Simulation summary

| Crystal | Symmetry | System | Functional | ¹⁷O isotropic hyperfine coupling constant [MHz] | Anisotropic ¹⁷O hyperfine coupling constant b (A∥ = a + 2b) [MHz] | ¹⁷O NQCC [MHz] | Spin-up minus spin-down electron count in the atom's Voronoi cell [electrons] |
|---|---|---|---|---|---|---|---|
| α-quartz SiO2 | P3221 | C on Si's site next to Sn on Si's site, charge +1, spin 1/2, about C1 symmetry, nucleus: O with 2 Si at 1.60 to 1.62 Å, 2.56 Å from the atom with the most spin | DD-PBE0 on HSE06 geometries | -4.13 | -7.70 | -5.47 | 0.037 |